Simulation summary

At the r²SCAN with HSE06 band edges level, Cu on Al's site in AgCuAl2Se4 (space group I-42m) (remark: further charges may be stable) shows a unpaired electrons (charge 0) of 2, a unpaired electrons (charge -1) of 1 and a unpaired electrons (charge -2) of 0.00.
At the r²SCAN+rVV10 with HSE06 band edges level, a N_O center in kermesite (Sb2OS2) (site 2i at 0.07 0.91 0.07) shows a unpaired electrons (charge +2) of 1, a unpaired electrons (charge +1) of 0.00, a unpaired electrons (charge 0) of 1 and a unpaired electrons (charge -1) of 0.00.
According to r²SCAN with HSE06 band edges, a V_O center in Sr5CaAl2O8F2 (space group Fmm2) (site 8c at 0 0.15 0.48) (remark: further charges may be stable) has a unpaired electrons (charge +2) of 0.00, a unpaired electrons (charge +1) of 1 and a unpaired electrons (charge 0) of 0.00.
According to r²SCAN+rVV10 with HSE06 band edges, a V_Te center in silver gallium aluminum telluride Ag2GaAlTe4 (space group I-4) has a unpaired electrons (charge +2) of 0.00, a unpaired electrons (charge 0) of 0.00, a unpaired electrons (charge -1) of 1 and a unpaired electrons (charge -2) of 0.00.
At the r²SCAN with HSE06 band edges level, a C_N center in Hf2N2Se (space group P63/mmc) shows a unpaired electrons (charge 0) of 1 and a unpaired electrons (charge -1) of 0.00.
At the r²SCAN+rVV10 with HSE06 band edges level, Ge on In's site in AgInGeTe4 (space group I-4) shows a unpaired electrons (charge +1) of 0.00, a unpaired electrons (charge 0) of 1 and a unpaired electrons (charge -1) of 0.00.
At the r²SCAN with HSE06 band edges level, a Li_Sr center in strontium gold oxide SrAu2O4 (space group I41/a) (remark: further charges may be stable) shows a unpaired electrons (charge 0) of 1 and a unpaired electrons (charge -1) of 0.00.
At the r²SCAN with HSE06 band edges level, Li on Cd's site in CdZn4O5 (space group I-4m2) (remark: further charges may be stable) shows a unpaired electrons (charge 0) of 1 and a unpaired electrons (charge -1) of 0.00.
According to r²SCAN with HSE06 band edges, a Na_Si center in zinc-blende SiC (remark: further charges may be stable) has a unpaired electrons (charge 0) of 3, a unpaired electrons (charge -1) of 2 and a unpaired electrons (charge -2) of 1.
According to r²SCAN with HSE06 band edges, a Li_Mg center in barium magnesium oxide BaMgO2 (space group P4/nmm) (remark: further charges may be stable) has a unpaired electrons (charge 0) of 1 and a unpaired electrons (charge -1) of 0.00.
According to r²SCAN with HSE06 band edges, a V_Zr center in lead zirconium titanium oxide Pb4ZrTi3O12 (space group I4mm) (remark: further charges may be stable) has a unpaired electrons (charge 0) of 2 and a unpaired electrons (charge -4) of 0.00.
According to r²SCAN with HSE06 band edges, a V_Bi center in Aurivillius-phase Bi2W2O9 (space group Pbcn) (remark: further charges may be stable) has a unpaired electrons (charge +3) of 0.00, a unpaired electrons (charge +2) of 1, a unpaired electrons (charge +1) of 2 and a unpaired electrons (charge -3) of 0.00.
At the r²SCAN+rVV10 with HSE06 band edges level, a V_Cs center in cesium sodium telluride CsNaTe (space group P4/nmm) (remark: further charges may be stable) shows a unpaired electrons (charge 0) of 1 and a unpaired electrons (charge -1) of 0.00.
At the r²SCAN with HSE06 band edges level, a Na_Rb center in rubidium sodium holmium fluoride Rb2NaHoF6 (space group I4/m) shows a unpaired electrons (charge +1) of 1, a unpaired electrons (charge 0) of 0.00 and a unpaired electrons (charge -1) of 1.
According to r²SCAN with HSE06 band edges, a Zr_Y center in YMo2SbO9 (space group C2/c) (site 4e at 0 0.67 0.25) (remark: further charges may be stable) has a unpaired electrons (charge +1) of 0.00 and a unpaired electrons (charge 0) of 1.
According to r²SCAN with HSE06 band edges, Mg on Al's site in Ba3Al4O9 (space group P-1) (site 2i at 0.41 0.18 0.81) (remark: further charges may be stable) has a unpaired electrons (charge 0) of 1 and a unpaired electrons (charge -1) of 0.00.
According to r²SCAN with HSE06 band edges, Li on Mg's site in AgMg2InS4 (space group I-42m) (remark: further charges may be stable) has a unpaired electrons (charge 0) of 1 and a unpaired electrons (charge -1) of 0.00.
At the r²SCAN+rVV10 with HSE06 band edges level, a V_H center in C6H4Ag2N2O5 (space group P21/c) (site 4e at 0.16 0.51 0.37) shows a unpaired electrons (charge +1) of 0.00, a unpaired electrons (charge 0) of 1 and a unpaired electrons (charge -1) of 0.00.
According to r²SCAN+rVV10 with HSE06 band edges, a V_Zn center in ZnIn2Te3Se (space group P1) (remark: further charges may be stable) has a unpaired electrons (charge 0) of 2, a unpaired electrons (charge -1) of 1 and a unpaired electrons (charge -2) of 0.00.
According to r²SCAN with HSE06 band edges, a Li_i center in lithium tungsten oxide Li4WO5 (space group P-1) (remark: further charges may be stable) has a unpaired electrons (charge +1) of 0.00 and a unpaired electrons (charge 0) of 1.
According to r²SCAN with HSE06 band edges, a V_B center in Tm4O4(BO3)Cl (space group P21/c) has a unpaired electrons (charge +2) of 1, a unpaired electrons (charge +1) of 0.00, a unpaired electrons (charge 0) of 1, a unpaired electrons (charge -1) of 0.00 and a unpaired electrons (charge -3) of 0.00.
At the r²SCAN with HSE06 band edges level, a Li_Mg center in magnesium zinc oxide Mg3ZnO4 (space group Cm) (site 2a at 0.25 0 0.92) (remark: further charges may be stable) shows a unpaired electrons (charge 0) of 1 and a unpaired electrons (charge -1) of 0.00.
According to r²SCAN with HSE06 band edges, a Li_Ca center in calcium platinum tin oxide Ca2PtSnO6 (space group P21/c) (remark: further charges may be stable) has a unpaired electrons (charge 0) of 1 and a unpaired electrons (charge -1) of 0.00.
At the r²SCAN with HSE06 band edges level, an In_i center in indium gallium oxide In3GaO6 (space group Ia-3) shows a unpaired electrons (charge +3) of 0.00 and a unpaired electrons (charge +2) of 1.